We ran DFT (PBEsol) on the (001) face of monoclinic PdPtTe4 in No. 14 (13.3 Å film) and found that its mean distance to the nearest neighbour is 2.685 Å, its distance between the film's outermost nuclei is 11.67 Å and its shortest distance between two atoms is 2.648 Å. When the (11-20) face of rhombohedral InAg2 in No. 160 (6.1 Å film) is calculated with DFT (PBE), the surface energy is 0.55 J/m2. We ran r2SCAN meta-GGA on B_Be in β-quartz-type beryllium fluoride (1 in 9) and found that its lattice constant a is 4.865 Å, its lattice constant c is 5.332 Å, its mean distance from the doped site to its 4 nearest neighbours is 1.414 Å and its change in volume per atom is -0.225 %. We ran r2SCAN meta-GGA on tetragonal lithium scandate in No. 92 and found that its formation energy is -3.11 eV/atom. When the (110) surface of zinc-blende CdS in F-43m (12.6 Å film) is calculated with HSE06@PBE, the electron affinity is 4.32 eV. Measurements on CdS (P63mc) find an electron affinity of 4.5 eV (approximate value). When the (110) face of cubic niobium iron antimonide in No. 216 (4.2 Å film) is calculated with MACE-MPA-0+D3(BJ) (machine-learned potential), the surface energy is 2.28 J/m2. We ran DFT (PBE) on the (11-20) face of rhombohedral Zn3HgCdS5 in No. 160 (5.9 Å film) and found that its electron affinity is 3.66 eV. When a two-dimensional (2D) nanosheet of Hf3S3Te2Se is calculated with HSE06 hybrid DFT, the computed band gap is 0.85 eV. We ran DFT (PBEsol) on V_As^0 (site 3 of 4) in rhombohedral Al3In2As4Sb in No. 160 (30-atom cell, from the pure elements) and found that its formation energy is 2.56 eV. We ran DFT-LDA on V substituting for Mo in MoSi2 in Fmmm (under +0.75% of biaxial strain in the (110) plane, 1 in 9) (remark: doubtful) and found that its density of states within about 0.4 eV of the Fermi level is 0.193 states/eV per atom. We ran DFT (PBEsol) on a (101) thin film of CuAl2 (about 8 Å thick, with Zn for the outermost Cu) (remark: doubtful) and found that its density of states within about 0.2 eV of the Fermi level is 0.365 states/eV per atom. We ran DFT (PBEsol) on O_i^0 in rutile rhodium dioxide (24-atom cell) and found that its largest shift of a host atom is 0.677 Å. We ran PBE+D3(BJ) on Si_As (next to 3 Al and 1 Ga) in monoclinic Al4GaAs5 in No. 8 (1 in 15) (remark: doubtful: it includes the strain energy of another functional's geometry) and found that its substitution energy is 1.87 eV. When the (100) surface of NiFe in C2/m (16.5 Å film) is calculated with r2SCAN meta-GGA, the net magnetic moment is 1.80 μB/atom. We ran DFT (PBE) on the (11-20) face of trigonal cadmium metaarsenate in No. 162 (9.8 Å film) and found that its computed band gap is 1.53 eV. When a (100) film of Fe3C (about 8 Å thick) is calculated with DFT (PBE), the lattice constant a is 4.476 Å, the lattice constant b is 6.730 Å, the mean distance to the nearest neighbour is 1.959 Å and the height between the outermost atoms is 6.730 Å. We ran PET-MAD-S 1.6 (machine-learned potential) on the (001) surface of rock-salt ZrC in Fm-3m (4.7 Å film) and found that its surface energy is 1.87 J/m2. Experiment gives ZrC (Fm-3m) a mean surface energy of 0.9 J/m². We ran AM05 on V_C^0 (site 1 of 3) in monoclinic SnSi4C3Ge2 in No. 8 (30-atom cell) and found that its density of states within about 0.4 eV of the Fermi level is 0.201 states/eV per atom. When Nb2CoCuSn2 in P3m1 is calculated with DFT (PBEsol), the volume is 16.4 Å³/atom. We ran DFT-LDA on orthorhombic GaScO3 in No. 62 and found that its computed smallest direct gap is 4.239 eV. When a two-dimensional (2D) nanosheet of NbSe2Br2 is calculated with DFT (PBEsol), the ionization energy is 5.20 eV. We ran revPBE on the (110) face of cubic sodium hydride in No. 225 (5.1 Å film) and found that its ionization energy is 3.80 eV. When V_Hf^0 (next to 1 S, 3 Se and 2 Te) in a sheet of Hf3S2Se2Te2 (27-atom cell) is calculated with DFT (PBEsol), the height between the outermost atoms is 3.855 Å, the mean outward shift of the defect site's first shell of neighbours is -0.065 Å and the largest shift of a host atom is 0.453 Å. When orthorhombic CdMgTeSe in No. 24 is calculated with DFT (PBEsol), the volume is 30.3 Å³/atom.